{"compound": "clean cobalt (0001) surface", "system": "reaction [C4H10O3P]* + Ru(tmm)(CO)3 → [C4H10O3P]Ru(tmm)(CO)2* + CO (Ru(tmm)(CO)3 = tricarbonyl(trimethylenemethane)ruthenium) at a full inhibitor layer of butylphosphonic acid (bound by BuPO3H2 → PC4H10O3* + ½ H2; 5.4 per nm²), less one molecule per cell,, supercell area of 1.47 nm²", "method": "optB88-vdW//r2SCAN+rVV10", "remark": "not checked against measurements; other bonds change too", "reaction energy from the separated reactants to the separated products [eV]": 2.60}
{"compound": "amorphous SiO2 surface bearing 4.1 OH groups per nm²", "system": "reaction [C2H3O2]* + Mo(MeCp)(CO)2(NO) → [C2H3O2]Mo(MeCp)(CO)(NO)* + CO (Mo(MeCp)(CO)2(NO) = dicarbonyl(methylcyclopentadienyl)(nitrosyl)molybdenum) at a full inhibitor layer of acetic acid (bound by AcOH + OH* → C2H3O2* + H2O; 3.4 per nm²), supercell area of 1.45 nm²", "method": "ωB97M-V//r2SCAN+rVV10", "remark": "not checked against measurements; one patch of a glass that a learned potential made; the slab has a lower form", "final-state energy with products adsorbed, relative to reactants at infinite separation [eV]": 0.32, "reaction energy from the separated reactants to the separated products [eV]": 0.53}
{"compound": "clean iridium (111) surface", "system": "reaction MoF6 → MoF5* + F*, supercell area of 1.02 nm²", "method": "rev-vdW-DF2//r2SCAN+rVV10", "remark": "not checked against measurements; the product is barely a minimum", "final-state energy with products adsorbed, relative to reactants at infinite separation [eV]": -0.14}
{"compound": "amorphous HfO2 surface bearing 6.7 OH groups per nm²", "system": "reaction OctSH → C8H17S* + H* (by S-H scission; OctSH = 1-octanethiol), supercell area of 2.39 nm²", "method": "optB88-vdW//r2SCAN+rVV10", "remark": "not checked against measurements; one patch of a glass that a learned potential made; the product is barely a minimum", "final-state energy with products adsorbed, relative to reactants at infinite separation [eV]": -1.24}
{"compound": "amorphous WO3 with 4.1 OH per nm² (a model of tungsten's native oxide)", "system": "reaction [C2H5O]* + MoCl5 → Cl* + [C2H5O]MoCl4 at a full inhibitor layer of ethanol (bound by EtOH + OH* → C2H5O* + H2O; 3.4 per nm²), 1.46 nm² cell", "method": "HSE06-D3(BJ)//r2SCAN+rVV10", "remark": "not checked against measurements; one patch of a glass that a learned potential made", "reaction energy from the separated reactants to the separated products [eV]": 0.23}
{"compound": "amorphous Al2O3 surface bearing 7.2 OH groups per nm²", "system": "reaction [C2H5S2]* + MoCl5 → Cl* + [C2H5S2]MoCl4 at a full inhibitor layer of 1,2-ethanedithiol (bound by ethanedithiol + OH* → C2H5S2* + H2O; 2.7 per nm²), supercell area of 1.11 nm²", "method": "r2SCAN+rVV10", "remark": "not checked against measurements; one patch of a glass that a learned potential made; the slab has a lower form", "final-state energy with products adsorbed, relative to reactants at infinite separation [eV]": -1.77}
{"compound": "clean copper (111) surface", "system": "reaction HfI4 → HfI3* + I* at a full inhibitor layer of butylphosphonic acid (bound by BuPO3H2 → PC4H10O3* + ½ H2; 5.4 per nm²), supercell area of 1.48 nm²", "method": "optB88-vdW//r2SCAN+rVV10", "remark": "not checked against measurements; a product has no bond to the surface, and might desorb; a surface atom is drawn up, over an unknown barrier; includes a rearrangement of the surface; the inhibitors move aside, over an unknown barrier", "final-state energy with products adsorbed, relative to reactants at infinite separation [eV]": -0.79}
{"compound": "0.50 ML O/Mo(110) in the (2×1) phase (3-fold hollow sites)", "system": "reaction Ru(EtCp)2 → C14H17Ru* + H* (by C-H scission, with the H going to the surface's O; Ru(EtCp)2 = bis(ethylcyclopentadienyl)ruthenium), supercell area of 1.12 nm²", "method": "r2SCAN+rVV10", "remark": "not checked against measurements", "final-state energy with products adsorbed, relative to reactants at infinite separation [eV]": -0.97}
{"compound": "clean TiN(100)", "system": "reaction C5H9O2* + H2 → tBuCOOH + H* at a full inhibitor layer of pivalic acid (bound by tBuCOOH → C5H9O2* + ½ H2; 3.9 per nm²), supercell area of 1.78 nm²", "method": "r2SCAN+rVV10", "remark": "this method missed its lab check on layers' densities and losses; the reference surface relaxed to a lower form", "final-state energy with products adsorbed, relative to reactants at infinite separation [eV]": 1.62, "reaction energy from the separated reactants to the separated products [eV]": 2.22, "E_des of the gaseous product [eV]": 0.61}
{"compound": "clean ruthenium (0001) surface", "system": "reaction Cu(hfac)2 → Cu(hfac)* + hfac* (Cu(hfac)2 = bis(hexafluoroacetylacetonato)copper) at a full inhibitor layer of aniline (bound by aniline → C6H6N* + ½ H2; 1.9 per nm²), less one molecule per cell,, supercell area of 1.57 nm²", "method": "rev-vdW-DF2//r2SCAN+rVV10", "remark": "not checked against measurements", "final-state energy with products adsorbed, relative to reactants at infinite separation [eV]": -3.77}
{"compound": "hydroxyl-covered wurtzite ZnO(0001) (bridging OH coverage 5.6 nm⁻²)", "system": "reaction O-H* + HfCl4 → O-HfCl3* + HCl at a full inhibitor layer of aniline (bound by aniline + OH* → C6H6N* + H2O; 4.9 per nm²), less one molecule per cell,, supercell area of 1.44 nm²", "method": "rev-vdW-DF2//r2SCAN+rVV10", "remark": "not checked against measurements; other bonds change too; the polar slab has an unscreened field; the reference layer relaxed to a lower form", "reaction energy from the separated reactants to the separated products [eV]": 0.75}
{"compound": "amorphous MoO3 with 4.1 OH/nm² (model of the native oxide on Mo)", "system": "reaction C6H6N* + H2 → aniline + H* at a full inhibitor layer of aniline (bound by aniline + OH* → C6H6N* + H2O; 2.7 per nm²), supercell area of 1.46 nm²", "method": "HSE06-D3(BJ)//r2SCAN+rVV10", "remark": "r2SCAN+rVV10 missed its lab check on layers' densities and losses; one patch of a glass that a learned potential made", "final-state energy with products adsorbed, relative to reactants at infinite separation [eV]": 0.38}
{"compound": "clean rhodium (111) surface", "system": "reaction Ru(tmm)(CO)3 → C7H5O3Ru* + H* (by C-H scission; Ru(tmm)(CO)3 = tricarbonyl(trimethylenemethane)ruthenium), supercell area of 0.99 nm²", "method": "rev-vdW-DF2//r2SCAN+rVV10", "remark": "not checked against measurements; its electronic state is in doubt; other bonds change too; r2SCAN+rVV10's magnetism here may be an artefact", "reaction energy before product desorption, relative to the separated reactants, with the surface annealed [eV]": -3.52}
{"compound": "Si(100)-(2×1), with one OH and one H on each dimer, and every OH on the same side of the row", "system": "reaction O-H* + MoOCl4 → O-MoOCl3* + HCl, 1.18 nm² cell", "method": "HSE06-D3(BJ)//r2SCAN+rVV10", "remark": "not checked against measurements; other bonds change too", "final-state energy with products adsorbed, relative to reactants at infinite separation [eV]": -3.09, "reaction energy from the separated reactants to the separated products [eV]": -2.76, "E_des of the gaseous product [eV]": 0.32}
{"compound": "amorphous Ta2O5 surface bearing 4.7 OH groups per nm²", "system": "reaction [C4H10O3P]* + Ru(tmm)(CO)3 → [C4H10O3P]Ru(tmm)(CO)2* + CO (Ru(tmm)(CO)3 = tricarbonyl(trimethylenemethane)ruthenium) at a full inhibitor layer of butylphosphonic acid (bound by BuPO3H2 + OH* → PC4H10O3* + H2O; 4.7 per nm²), supercell area of 1.27 nm²", "method": "HSE06-D3(BJ)//r2SCAN+rVV10", "remark": "not checked against measurements; one patch of a glass that a learned potential made; the slab has a lower form", "final-state energy with products adsorbed, relative to reactants at infinite separation [eV]": 2.28}
{"compound": "wurtzite CoO(0001) with 5.7 bridging OH per nm² (a model of cobalt's native oxide)", "system": "reaction Ru(tmm)(CO)3 → C7H5O3Ru* + H* (by C-H scission, and then H2O leaves to the gas; Ru(tmm)(CO)3 = tricarbonyl(trimethylenemethane)ruthenium) at a full inhibitor layer of butylphosphonic acid (bound by BuPO3H2 → PC4H10O3* + H*; 2.8 per nm²), 1.40 nm² cell", "method": "HSE06-D3(BJ)//r2SCAN+rVV10", "remark": "not checked against measurements", "final-state energy with products adsorbed, relative to reactants at infinite separation [eV]": 2.02, "reaction energy from the separated reactants to the separated products [eV]": 2.78}
{"compound": "hydroxylated hexagonal La2O3(0001) (10.0 OH/nm²)", "system": "reaction MoCl5 → MoCl4* + Cl* at a full inhibitor layer of aniline (bound by aniline + OH* → C6H6N* + H2O; 3.3 per nm²), less one molecule per cell,, supercell area of 1.20 nm²", "method": "rev-vdW-DF2//r2SCAN+rVV10", "remark": "not checked against measurements; a product has no bond to the surface, and might desorb; a surface atom is drawn up, over an unknown barrier; other bonds change too; the slab has a lower form; the surface has many forms, and lower ones may exist", "final-state energy with products adsorbed, relative to reactants at infinite separation [eV]": -3.25}
{"compound": "4H-SiC(0001) with 1 ML of H (one atop each surface Si)", "system": "reaction Si-H* + HfCp(NMe2)3 → Si-Hf(C5H5)(NMe2)2* + HNMe2 (HfCp(NMe2)3 = (cyclopentadienyl)tris(dimethylamido)hafnium), supercell area of 0.98 nm²", "method": "ωB97M-V//r2SCAN+rVV10", "remark": "not checked against measurements; on the hexagonally stacked one of this polytype's two terraces", "reaction energy from the separated reactants to the separated products [eV]": 0.64}
{"compound": "bare W(110)", "system": "reaction [C6H6N]* + Si(OH)(OtBu)3 → OH* + [C6H6N]Si(OtBu)3* (Si(OH)(OtBu)3 = tris(tert-butoxy)(hydroxy)silane) at a full inhibitor layer of aniline (bound by aniline → C6H6N* + ½ H2; 2.7 per nm²), 1.48 nm² cell", "method": "rev-vdW-DF2//r2SCAN+rVV10", "remark": "not checked against measurements", "final-state energy with products adsorbed, relative to reactants at infinite separation [eV]": -0.44}
{"compound": "non-crystalline RuO2 skin on Ru(0001) carrying 3.8 OH groups per nm² (native oxide of ruthenium, modelled)", "system": "reaction [C4H11O3P]* + Ru(tmm)(CO)3 → [C4H11O3P]Ru(tmm)(CO)2* + CO (Ru(tmm)(CO)3 = tricarbonyl(trimethylenemethane)ruthenium) at a full inhibitor layer of butylphosphonic acid (bound by BuPO3H2 + OH* → PC4H10O3* + H2O; 3.8 per nm²), less one molecule per cell,, supercell area of 1.57 nm²", "method": "r2SCAN+rVV10", "remark": "not checked against measurements; its electronic state is in doubt; one patch of a glass that a learned potential made; the reference layer relaxed to a lower form", "final-state energy with products adsorbed, relative to reactants at infinite separation [eV]": 0.90}
{"compound": "amorphous Si3N4 with 4.3 NH2 and 4.3 NH per nm², carrying the product of N-H* + Ru(EtCp)(NC4H4) → N-Ru(EtCp)* + pyrrole", "system": "reaction Ru(EtCp)* + H2 → RuH(EtCp)* + H* (with that H on an atom that held the fragment), supercell area of 1.16 nm²", "method": "rev-vdW-DF2//r2SCAN+rVV10", "remark": "not checked against measurements; its edge-sharing tetrahedra may be unusually reactive; one patch of a glass that a learned potential made; the precursor's own reaction is doubtful; the slab has a lower form", "final-state energy with products adsorbed, relative to reactants at infinite separation [eV]": -0.17}
{"compound": "Si0.5Ge0.5(100) with OH on the Si end and H on the Ge end of each dimer, placed on alternate sides of the row", "system": "reaction Ru(tmm)(CO)3 → Ru(tmm)(CO)2* + CO (Ru(tmm)(CO)3 = tricarbonyl(trimethylenemethane)ruthenium), supercell area of 1.22 nm²", "method": "r2SCAN+rVV10", "remark": "not checked against measurements; one random arrangement of the alloy", "final-state energy with products adsorbed, relative to reactants at infinite separation [eV]": 0.63, "reaction energy from the separated reactants to the separated products [eV]": 0.93, "E_des of the gaseous product [eV]": 0.30}
{"compound": "bare W-terminated WC(0001)", "system": "reaction HfCp(NMe2)3 → Hf(NMe2)3* + C5H5* (HfCp(NMe2)3 = (cyclopentadienyl)tris(dimethylamido)hafnium), supercell area of 0.88 nm²", "method": "r2SCAN+rVV10", "remark": "not checked against measurements", "reaction energy before product desorption, relative to the separated reactants, with the surface annealed [eV]": -3.27}
{"compound": "hydroxylated rutile SnO2(110) carrying 4.7 terminal OH per nm² and 4.7 bridging OH per nm²", "system": "reaction C3H9OSi* + H* → C3H10OSi at a full inhibitor layer of (dimethylamino)trimethylsilane (bound by SiMe3(NMe2) + H* → SiC3H9* + C2H7N; 2.3 per nm²), supercell area of 1.29 nm²", "method": "HSE06-D3(BJ)//r2SCAN+rVV10", "remark": "r2SCAN+rVV10 missed its lab check on layers' densities and losses; sensitive to the slab's thickness", "ΔE_rxn to the adsorbed products [eV]": 0.34, "reaction energy to the separated products [eV]": 2.55, "E_des of the gaseous product [eV]": 2.21}
{"compound": "clean TiC(100)", "system": "reaction RuCp2 → C10H9Ru* + H* (by C-H scission; RuCp2 = bis(cyclopentadienyl)ruthenium), supercell area of 1.21 nm²", "method": "RPBE//r2SCAN+rVV10", "remark": "not checked against measurements", "reaction energy before product desorption, relative to the separated reactants, with the surface annealed [eV]": 0.39}
{"compound": "clean (010) surface of orthorhombic NiSi (Pnma, b < a and b < c)", "system": "reaction HfCp(NMe2)3 → C11H22HfN3* + H* (by C-H scission; HfCp(NMe2)3 = (cyclopentadienyl)tris(dimethylamido)hafnium), supercell area of 1.13 nm²", "method": "optB88-vdW//r2SCAN+rVV10", "remark": "not checked against measurements; the slab has a lower form", "final-state energy with products adsorbed, relative to reactants at infinite separation [eV]": -1.00}
{"compound": "clean c-TaN(100), distorted", "system": "reaction Hf(OiPr)4 → C12H27HfO4* + H* (by C-H scission, with the H going to the surface's N; Hf(OiPr)4 = tetraisopropoxohafnium), supercell area of 1.54 nm²", "method": "r2SCAN+rVV10", "remark": "not checked against measurements; a structure isn't fully relaxed; the ideal slab's distortion is peculiar to this cell", "final-state energy with products adsorbed, relative to reactants at infinite separation [eV]": -4.01}